DFT results

PBEsol run on O6SSrZr (P312) finished: cell volume per atom = 13.0 Å³/atom
MS-B86bl run on Ag2Au2BaCa (P-3m1), at 2 GPa finished: cell volume per atom = 25.1 Å³/atom
optB88-vdW run on IrW3 (Pm-3n) finished: cell volume per atom = 15.7 Å³/atom
PBEsol run on stannite CdCu2S4Sn, at 6 GPa finished: cell volume per atom = 19.3 Å³/atom